LiFeNb2O6 (space group Pmm2) (at 8 GPa) was studied in PET-OMat-S (machine-learned potential), where its volume equals 11.4 Å³/atom.